DFT results

B2GP-PLYP-D3(BJ)//ωB97X-D3(BJ) predicts that dissociative electron ionisation of an isolated Co(SiCl3)(CO)3 molecule into Co(SiCl3)(CO)2⁺, neutral CO and 2 outgoing electrons (remark: not checked against measurements; the double hybrid and the other functionals disagree; spin-contaminated) has a thermochemical threshold at 0 K of 10.11 eV.
r²SCAN-D4//ωB97X-D3(BJ) gives the gas-phase dissociative ionization e⁻ + InMe(NH2)2 → In(NH2)2⁺ + CH3 + 2 e⁻ (remark: not checked against measurements) a thermochemical threshold at 0 K of 9.18 eV.
ωB97M-V//ωB97X-D3(BJ) predicts that the gas-phase ion-pair formation e⁻ + AlH2Me → AlHMe⁺ + H⁻ + e⁻ (remark: not checked against measurements) has a thermochemical threshold at 0 K of 9.35 eV.
ωB97M-V//ωB97X-D3(BJ) gives the gas-phase dissociative ionization e⁻ + CClI → CCl⁺ + I + 2 e⁻ a thermochemical threshold at 0 K of 10.62 eV.
PBE0-D3(BJ)//ωB97X-D3(BJ) gives Br-atom loss on electron ionization of gaseous NFBr2 (products: NFBr⁺ + Br + 2 e⁻) (remark: not checked against measurements) a thermochemical threshold at 0 K of 11.54 eV.
r²SCAN-D4//ωB97X-D3(BJ) gives dissociative ionization of gaseous HfI by electron impact to form Hf⁺ + I + 2 e⁻ (remark: not checked against measurements; includes a large, rough spin-orbit shift; an atom's spin-orbit lowering may be too small) a thermochemical threshold at 0 K of 10.04 eV.
ωB97M-V//ωB97X-D3(BJ) gives the gas-phase dissociative electron attachment e⁻ + NH2OH → NH2 + OH⁻ (parent molecule: hydroxylamine) (remark: not checked against measurements) a thermochemical threshold at 0 K of 0.97 eV.
B2GP-PLYP-D3(BJ)//ωB97X-D3(BJ) predicts that the gas-phase dissociative electron attachment e⁻ + AcOnBu → CH3CH2CH2CHOC(O)CH3 + H⁻ (parent molecule: butyl acetate) (remark: not checked against measurements) has a thermochemical threshold at 0 K of 3.55 eV.
CCSD(T)//ωB97X-D3(BJ) gives the gas-phase dissociative electron attachment e⁻ + HfOCl2 → HfOCl⁻ + Cl (remark: not checked against measurements) a thermochemical threshold at 0 K of 2.82 eV.
B2GP-PLYP-D3(BJ)//ωB97X-D3(BJ) gives the gas-phase ion-pair formation e⁻ + Zn(iPr) → Zn⁺ + iPr⁻ + e⁻ (remark: not checked against measurements) a thermochemical threshold at 0 K of 9.94 eV.
PBE0-D3(BJ)//ωB97X-D3(BJ) gives the gas-phase dissociative ionization e⁻ + GaMe3(AsH3) → GaMe2(AsH3) + CH3⁺ + 2 e⁻ (remark: not checked against measurements) a thermochemical threshold at 0 K of 13.12 eV.
B2GP-PLYP-D3(BJ)//ωB97X-D3(BJ) gives dissociative electron attachment to gas-phase MoFCl5 yielding MoFCl4⁻ + Cl (remark: not checked against measurements) a thermochemical threshold at 0 K of -2.26 eV.
ωB97M-V//ωB97X-D3(BJ) predicts that the gas-phase dissociative ionization e⁻ + Zn(CH2Ph)Cl → ZnCl⁺ + CH2Ph + 2 e⁻ (remark: not checked against measurements) has a thermochemical threshold at 0 K of 11.52 eV.
PBE0-D3(BJ)//ωB97X-D3(BJ) predicts that the gas-phase dissociative electron attachment e⁻ + Cu(nacnac)(CO) → Cu(CO)⁻ (as loosely held pieces) + nacnac (nacnac: N,N'-dimethyl-2,4-pentanediiminato) (remark: not checked against measurements; a ground state's spin is unsure) has a thermochemical threshold at 0 K of 3.66 eV.
CCSD(T)//ωB97X-D3(BJ) gives dissociative ionization of gaseous Si(OH)4 by electron impact to give Si(OH)3 + OH⁺ + 2 e⁻ (remark: not checked against measurements) a thermochemical threshold at 0 K of 18.85 eV.
B2GP-PLYP-D3(BJ)//ωB97X-D3(BJ) gives the gas-phase dissociative electron attachment e⁻ + FeCpCl(CO)2 → FeCp(CO)2 + Cl⁻ (remark: not checked against measurements; spin-contaminated) a thermochemical threshold at 0 K of -0.73 eV.
CCSD(T)//ωB97X-D3(BJ) predicts that the gas-phase dissociative ionization e⁻ + SiMe2Br2 → SiMe2Br⁺ + Br + 2 e⁻ (remark: not checked against measurements) has a thermochemical threshold at 0 K of 10.84 eV.
r²SCAN-D4//ωB97X-D3(BJ) predicts that the gas-phase dissociative ionization e⁻ + MoCp2Cl2 → MoCp2Cl + Cl⁺ + 2 e⁻ (remark: not checked against measurements) has a thermochemical threshold at 0 K of 15.98 eV.
r²SCAN-D4//ωB97X-D3(BJ) predicts that the dipolar dissociation (DD) channel e⁻ + Rh(CO)(NO) → [NO]⁻ + [Rh(CO)]⁺ + e⁻ (gas phase) (remark: not checked against measurements) has a thermochemical threshold at 0 K of 10.55 eV.
r²SCAN-D4//ωB97X-D3(BJ) gives the gas-phase dissociative electron attachment e⁻ + SeMeCl → SeCl⁻ + CH3 (remark: not checked against measurements) a thermochemical threshold at 0 K of 0.08 eV.
PBE0-D3(BJ)//ωB97X-D3(BJ) gives dissociative electron attachment to gas-phase GeFCl2 yielding GeFCl⁻ + Cl (remark: not checked against measurements) a thermochemical threshold at 0 K of 0.73 eV.
PBE0-D3(BJ)//ωB97X-D3(BJ) gives the gas-phase dissociative electron attachment e⁻ + AlCl2(OtBu) → AlCl2 + OtBu⁻ (remark: not checked against measurements) a thermochemical threshold at 0 K of 3.01 eV.
B2GP-PLYP-D3(BJ)//ωB97X-D3(BJ) predicts that MoF2⁻ formation through loss of neutral NH2 in DEA to gaseous MoF2(NH2) (remark: not checked against measurements; a ground state's spin is unsure) has a thermochemical threshold at 0 K of 2.41 eV.
PBE0-D3(BJ)//ωB97X-D3(BJ) gives dissociative ionization of gaseous Ta(CF3)Cl4 by electron impact to give TaCl4 + CF3⁺ + 2 e⁻ (remark: not checked against measurements) a thermochemical threshold at 0 K of 11.09 eV.